We ran optB88-vdW on PtTiSi(110) surface (F-43m) (4.2 Å thick film) (remark: doubtful: it includes the strain energy of another functional's geometry) and found that its surface energy per unit area is 2.19 J m-2.